Task: estimate the HSE06 on r2SCAN geometries result for an O atom (bonded to 1 In and 3 Zn; 3.15 Å from the defect) at an O vacancy with one H 2.7 Å away (charge -1; as H on metal; the missing O was bonded to 4 Zn; the metals nearest to the vacant site are Zn at 1.6 Å, Zn at 1.7 Å, Zn at 1.7 Å, Zn at 2.8 Å and Zn at 3.1 Å) in amorphous ternary oxide containing indium and zinc in a mole ratio of 1 to 5 (remark: such values missed their lab check; a learned potential made the glass; metals trap two of the electrons, and in HSE06 such forms are almost never as stable as charge +1).
Answer: nuclear quadrupole coupling constant C_Q of ¹⁷O 1.36 MHz

Q: What does DFT-r2SCAN give for an O atom (bonded to 2 In and 2 Ga; 3.90 Å from the defect) at an O vacancy holding one H (charge -1; as H on metal; the missing O was bonded to 1 In and 2 Ga; nearest metals In at 1.7 Å, Ga at 1.9 Å, Ga at 2.4 Å, In at 3.2 Å and Ga at 3.4 Å) in amorphous ternary oxide containing indium and gallium in a mole ratio of 2 to 1 (remark: such values missed their lab check; a learned potential made the glass; it may ionize in a larger cell; metals trap two of the electrons, and in HSE06 such forms are almost never as stable as charge +1)?
A: The nuclear quadrupole coupling constant C_Q of ¹⁷O is 3.81 MHz and the EFG asymmetry parameter η is 0.46.

Q: What does LAK on r2SCAN geometries give for an O atom (bonded to 3 Ga; 3.00 Å from the defect) at an O vacancy holding two H (charge +2; as one H on metal and a hydroxyl; the missing O was bonded to 3 Ga; nearest metals Ga at 1.9 Å, Ga at 2.2 Å, Ga at 2.3 Å, In at 3.5 Å and Ga at 3.7 Å) in amorphous ternary oxide containing indium and gallium in a mole ratio of 1 to 5 (remark: such values missed their lab check; a learned potential made the glass)?
A: The nuclear quadrupole coupling constant C_Q of ¹⁷O is 6.00 MHz.

Task: estimate the DFT-r2SCAN result for an O atom (bonded to 4 Zn at 1.97 to 2.09 Å) in amorphous Ga-Zn oxide (Ga:Zn = 1:5) (defect-free, quenched sample 3) (remark: such values missed their lab check; a learned potential made the glass).
Answer: nuclear quadrupole coupling constant C_Q of ¹⁷O 2.37 MHz and EFG asymmetry parameter η 0.85

Task: estimate the HSE06 on r2SCAN geometries result for an O atom (bonded to 2 Ga and 1 Zn; 3.48 Å from the defect) at an O vacancy holding two H (charge +2; as one H on metal and a hydroxyl; the missing O was bonded to 2 Ga and 1 Zn; nearest metals Zn at 1.7 Å, Ga at 1.8 Å, Ga at 3.1 Å, Ga at 3.3 Å and Ga at 3.3 Å) in amorphous Ga-Zn oxide (Ga:Zn = 2:1) (remark: such values missed their lab check; a learned potential made the glass; includes a lasting rearrangement of the glass).
Answer: nuclear quadrupole coupling constant C_Q of ¹⁷O 5.29 MHz

Q: What does LAK on r2SCAN geometries give for an O atom (bonded to 3 In and 1 Zn; 3.24 Å from the defect) at interstitial H (charge -1; as H on metal; nearest metals In at 1.9 Å, In at 2.0 Å, Zn at 2.9 Å, In at 3.1 Å and In at 3.1 Å) in amorphous In-Zn oxide (In:Zn = 2:1) (remark: such values missed their lab check; a learned potential made the glass; usually not the lowest form at this charge)?
A: The nuclear quadrupole coupling constant C_Q of ¹⁷O is 2.33 MHz.

Q: What does DFT-r2SCAN give for an O atom (bonded to 3 In and 1 Zn at 2.02 to 2.32 Å) in amorphous In-Ga-Zn oxide (In:Ga:Zn = 5:1:6) (defect-free, quenched sample 7) (remark: such values missed their lab check; a learned potential made the glass)?
A: The nuclear quadrupole coupling constant C_Q of ¹⁷O is 3.09 MHz and the EFG asymmetry parameter η is 0.15.

Q: What does DFT-r2SCAN give for an O atom (bonded to 4 In; 3.83 Å from the defect) at an O vacancy holding one H (charge +1; as H on metal; the missing O was bonded to 3 In and 1 Zn; nearest metals In at 2.1 Å, In at 2.2 Å, Zn at 2.2 Å, In at 2.4 Å and Ga at 2.9 Å) in amorphous In-Ga-Zn oxide (In:Ga:Zn = 3:1:1) (remark: such values missed their lab check; a learned potential made the glass)?
A: The nuclear quadrupole coupling constant C_Q of ¹⁷O is 1.34 MHz and the EFG asymmetry parameter η is 0.78.

Q: What does DFT-r2SCAN give for an O atom (bonded to 3 Ga; 3.22 Å from the defect) at an O vacancy (charge +2; the missing O was bonded to 3 Ga; nearest metals Ga at 1.9 Å, Ga at 2.2 Å, Ga at 2.3 Å, Ga at 3.0 Å and Ga at 3.5 Å) in amorphous ternary oxide containing gallium and zinc in a mole ratio of 5 to 1 (remark: such values missed their lab check; a learned potential made the glass)?
A: The nuclear quadrupole coupling constant C_Q of ¹⁷O is 6.60 MHz and the EFG asymmetry parameter η is 0.64.

Q: What does DFT-r2SCAN give for an O atom (bonded to 2 In and 2 Ga; 2.78 Å from the defect) at an O vacancy holding two H (charge +2; as one H on metal and a hydroxyl; the missing O was bonded to 3 Ga; nearest metals Ga at 2.0 Å, Ga at 2.1 Å, Ga at 2.3 Å, Ga at 2.8 Å and Ga at 3.1 Å) in amorphous ternary oxide containing indium and gallium in a mole ratio of 1 to 2 (remark: such values missed their lab check; a learned potential made the glass)?
A: The nuclear quadrupole coupling constant C_Q of ¹⁷O is 1.95 MHz and the EFG asymmetry parameter η is 0.51.

Q: What does HSE06 on r2SCAN geometries give for an O atom (bonded to 2 Ga and 2 Zn; 3.83 Å from the defect) at an O vacancy (charge +2; the missing O was bonded to 1 Ga and 2 Zn; nearest metals Zn at 1.7 Å, Ga at 2.6 Å, Zn at 3.1 Å, Zn at 3.2 Å and Ga at 3.3 Å) in amorphous ternary oxide containing gallium and zinc in a mole ratio of 1 to 2 (remark: such values missed their lab check; a learned potential made the glass)?
A: The nuclear quadrupole coupling constant C_Q of ¹⁷O is -4.12 MHz.

Q: What does HSE06 on r2SCAN geometries give for an O atom (bonded to 2 Ga and 1 Zn; to 2 Ga and 2 Zn without the defect; 2.68 Å from the defect) at interstitial H (charge +1; as a hydroxyl; nearest metals Zn at 2.3 Å, Zn at 2.4 Å, Zn at 2.4 Å, Zn at 2.6 Å and Ga at 3.6 Å) in amorphous ternary oxide containing gallium and zinc in a mole ratio of 1 to 1 (remark: such values missed their lab check; a learned potential made the glass)?
A: The nuclear quadrupole coupling constant C_Q of ¹⁷O is 5.63 MHz.

Task: estimate the DFT-r2SCAN result for an O atom (bonded to 1 Ga and 3 Zn; 2.51 Å from the defect) at interstitial H (charge -1; as H on metal; nearest metals Ga at 1.6 Å, In at 2.2 Å, Zn at 2.6 Å, Zn at 2.7 Å and Ga at 3.6 Å) in amorphous In-Ga-Zn oxide (In:Ga:Zn = 1:1:2) (remark: such values missed their lab check; a learned potential made the glass; usually not the lowest form at this charge; includes a lasting rearrangement of the glass).
Answer: nuclear quadrupole coupling constant C_Q of ¹⁷O -1.79 MHz and EFG asymmetry parameter η 0.46

Task: estimate the HSE06 on r2SCAN geometries result for an O atom (bonded to 3 In and 1 Ga at 2.13 to 2.26 Å) in amorphous In-Ga-Zn oxide (In:Ga:Zn = 3:2:1) (defect-free, quenched sample 3) (remark: such values missed their lab check; a learned potential made the glass).
Answer: nuclear quadrupole coupling constant C_Q of ¹⁷O 2.60 MHz

Q: What does HSE06 on r2SCAN geometries give for an O atom (bonded to 2 In, 1 Ga and 1 Zn; 3.09 Å from the defect) at an O vacancy (charge 0; the missing O was bonded to 1 In, 2 Ga and 1 Zn; nearest metals Ga at 1.5 Å, Zn at 1.8 Å, In at 2.3 Å, Ga at 2.8 Å and Zn at 3.1 Å) in amorphous In-Ga-Zn oxide (In:Ga:Zn = 1:4:1) (remark: such values missed their lab check; a learned potential made the glass)?
A: The nuclear quadrupole coupling constant C_Q of ¹⁷O is 1.27 MHz.

Task: estimate the DFT-r2SCAN result for an O atom (bonded to 2 Ga and 1 Zn; 3.01 Å from the defect) at an O vacancy (charge +2; the missing O was bonded to 1 In, 1 Ga and 2 Zn; nearest metals Zn at 1.9 Å, Ga at 2.0 Å, Zn at 2.4 Å, In at 2.5 Å and Ga at 3.2 Å) in amorphous InGaZnO4 (remark: such values missed their lab check; a learned potential made the glass).
Answer: nuclear quadrupole coupling constant C_Q of ¹⁷O 6.13 MHz and EFG asymmetry parameter η 0.46

Task: estimate the DFT-r2SCAN result for an O atom (bonded to 1 In, 2 Ga and 1 Zn; 3.79 Å from the defect) at interstitial H (charge +1; as a hydroxyl; nearest metals Zn at 2.5 Å, In at 2.7 Å, Zn at 2.7 Å, In at 2.8 Å and Ga at 3.1 Å) in amorphous In-Ga-Zn oxide (In:Ga:Zn = 2:3:1) (remark: such values missed their lab check; a learned potential made the glass; includes a lasting rearrangement of the glass).
Answer: nuclear quadrupole coupling constant C_Q of ¹⁷O -1.12 MHz and EFG asymmetry parameter η 0.46

Q: What does DFT-r2SCAN give for an O atom (bonded to 4 Zn; 3.29 Å from the defect) at an O vacancy holding one H (charge +1; as H on metal; the missing O was bonded to 2 In and 2 Zn; nearest metals Zn at 1.9 Å, Zn at 2.2 Å, In at 2.4 Å, In at 2.4 Å and Zn at 3.1 Å) in amorphous ternary oxide containing indium and zinc in a mole ratio of 1 to 3 (remark: such values missed their lab check; a learned potential made the glass)?
A: The nuclear quadrupole coupling constant C_Q of ¹⁷O is -2.53 MHz and the EFG asymmetry parameter η is 0.56.

Task: estimate the LAK on r2SCAN geometries result for an O atom (bonded to 2 In and 2 Zn; 2.86 Å from the defect) at an O vacancy holding one H (charge -1; as H on metal; the missing O was bonded to 4 In; nearest metals In at 1.7 Å, In at 2.4 Å, In at 2.4 Å, In at 2.8 Å and Zn at 3.4 Å) in amorphous In-Zn oxide (In:Zn = 5:1) (remark: such values missed their lab check; a learned potential made the glass; metals trap two of the electrons, and in HSE06 such forms are almost never as stable as charge +1).
Answer: nuclear quadrupole coupling constant C_Q of ¹⁷O -1.78 MHz

Task: estimate the LAK on r2SCAN geometries result for an O atom (bonded to 2 In and 2 Zn; 3.37 Å from the defect) at an O vacancy holding two H (charge +2; as one H on metal and a hydroxyl; the missing O was bonded to 4 In; nearest metals In at 2.2 Å, In at 2.2 Å, In at 2.5 Å, Zn at 3.0 Å and In at 3.1 Å) in amorphous In-Ga-Zn oxide (In:Ga:Zn = 2:1:3) (remark: such values missed their lab check; a learned potential made the glass; includes a lasting rearrangement of the glass).
Answer: nuclear quadrupole coupling constant C_Q of ¹⁷O 2.82 MHz